DFT results

compound & space group & case & theory & result & experiment \\
\hline
Si3N4 & I-43d & on the lattice of Ge3N4 & DFT-PBE & static relative permittivity 11.0 & unstrained Si3N4 (phase not stated): static permittivity 7.6 (commercial sintered ceramic (IRBAS)) \\
AlBiO3 & R3m & - & DFT-PBEsol & density ρ 8.419 g/cm^3; average nearest-neighbor distance 1.946 Å; a 5.370 Å; cell parameter along the c axis 6.728 Å; average Al-site bond length (6 nearest neighbors) 1.921 Å & AlBiO3 (perovskite, R3c): density 8.201 g/cm³ (from unit-cell volume) \\